crystal & space group & system & theory & remark & result \\
\hline
H/Si0.5Ge0.5(100)-(2×1) with two H per dimer, one on each atom & - & Cl atom (in Cl2HMoO; bonded to Mo; one of 2 alike) of reacted MoO2Cl2 (split into Cl2HMoO (with H from the slab, on Ge) and O (on Si)), adsorbate coverage of 0.82 per nm² & r2SCAN ΔSCF on r2SCAN+rVV10 geometries & not checked against measurements; one random arrangement of the alloy; other products may be lower & initial-state Cl 2p3/2 chemical shift referenced to Mo-bonded Cl in the free MoO2Cl2 molecule -0.69 eV \\
elementary step CH3CO* → CH3C* + O* on CH3C-precovered Rh(111) (6.0 CH3C/nm²) & - & lateral cell area: 1.01 nm² & optB88-vdW//rev-vdW-DF2 & the same calculation in rev-vdW-DF2 missed its lab check on clean surfaces' barriers & activation barrier relative to the adsorbed reactant 1.77 eV; activation barrier for the back reaction starting from separately adsorbed products 1.66 eV; transition-state destabilisation relative to the clean surface, both energies referenced to the gas (positive = less stable) 0.62 eV \\
reaction SiF2I* → SiFI* + F* on Si-terminated ZrSi2(021) (axes c < a < b) & - & - & r2SCAN+rVV10//rev-vdW-DF2 & the same calculation in rev-vdW-DF2 missed its lab check & activation barrier relative to the adsorbed reactant 1.11 eV \\
PdAl & P2_13 & randomly located palladium vacancy defects (V_Pd), defect-to-lattice-site ratio 6.2:100, corresponding to 12% of the palladium positions & DFT (PBEsol) & - & typical nearest-neighbor distance d(Pd–Pd) 2.95 angstrom; typical interatomic distance from palladium to the closest aluminum atom 2.53 angstrom; typical nearest-neighbor distance d(Al–Al) 2.94 angstrom \\
Al(110) slab, initially bare, with H surface coverage of 1.1 atoms per square nanometre & - & A = 0.90 nm² per surface cell & RPBE//r2SCAN+rVV10 & r2SCAN+rVV10 missed its lab check on level shifts & WF 4.23 eV; work function change relative to the unmodified surface 0.21 eV \\
bare non-crystalline InGaZnO4 & - & N atom (in C2H6N; bonded to 2 C, and to Ga of the surface) of reacted Ti(NMe2)4 (split into C6H18N3Ti (on O and Zn) and C2H6N (on Ga)), adsorbate coverage of 0.86 per nm² & r2SCAN on r2SCAN+rVV10 geometries & one small patch, and a learned potential made the glass; other products may be lower & ground-state partial charge on N from Bader analysis -1.28 e; Bader charge on N in the core-hole state, including the charge of the hole -1.19 e; screening electrons gained by the adsorbate with the core hole (Bader count, which overstates charge transfer) 0.24 \\
3C-silicon carbide & - & H_C defect, charge state +3 & HSE06 hybrid DFT & from a small supercell, whose images affect the defect strongly; rough, as an atom is too loosely held to be harmonic & spring constant for stretching between hydrogen and the closest silicon atom -1.0 eV/Å²; bond-stretching force constant between hydrogen and each of its 2nd to 4th closest silicon atoms -2.0 eV/Å² \\
surface reaction Mo(NH)Br4(ads) + H(ads) → Mo(NH)Br3(ads) + HBr(ads) on Mo/N-terminated β-Mo2N(001) & - & - & optB88-vdW//rev-vdW-DF2 & this method puts whole depositions too far uphill; the program warned about an electronic state & reaction energy with each species adsorbed separately 1.27 eV \\
perovskite BaTiO3 with 2 La substituting for Ba and 1 Ba vacancy per 8 formula units & - & lowest-energy configuration found, zero stress, space group Cm, pseudocubic axes with a ≤ b ≤ c & PBEsol on r2SCAN+rVV10 geometries & not checked against measurements & average Born effective charge of Ti along the a axis 6.66 e; mean Born charge of titanium in the b direction 6.66 e; mean cc component of the Born effective charge tensor of Ti 6.66 e; average Born effective charge of O along the a axis -3.16 e; mean Born charge of oxygen in the b direction -3.15 e; mean cc component of the Born effective charge tensor of O -3.15 e \\
gas-phase ion-pair formation e⁻ + GeMe2(OH)2 → GeMe(OH)2⁺ + CH3⁻ + e⁻ & - & - & ωB97M-V//ωB97X-D3(BJ) & not checked against measurements & thermochemical threshold Eth(0 K) 10.28 eV \\
otherwise H-terminated Si0.75Ge0.25(001)-(2×1), coherently strained to Si (−1.0% strain) & - & reaction Cl* + H* → HCl(g) (recombinative desorption) at the two atoms of one dimer (Ge-Cl and Ge-H), lateral cell area of 2.36 nm² & r2SCAN+rVV10 & one random arrangement of the alloy & change in activation barrier due to zero-point energy -0.06 eV; zero-point energy correction to the reaction energy to the separated products -0.06 eV \\
amorphous HfO2 with 6.7 OH per nm² & - & reaction O-H* + Hf(MeCp)2Me(OMe) → O-Hf(MeCp)2Me* + MeOH (Hf(MeCp)2Me(OMe) = methoxo(methyl)bis(methylcyclopentadienyl)hafnium) at a full inhibitor layer of butanethiol (bound by BuSH + OH* → C4H9S* + H2O; 3.3 per nm²), less one molecule per cell,, 1.19 nm² cell, gas at 10 Pa & transition-state theory on r2SCAN+rVV10 & not checked against measurements; one patch of a glass that a learned potential made; with estimated vibrations & lg(r_net / s⁻¹) per site, competing pathways excluded, T = 150 °C -0.6; lg(r_net / s⁻¹) per site, competing pathways excluded, T = 250 °C -0.6; lg(r_net / s⁻¹) per site, competing pathways excluded, T = 350 °C -0.9 \\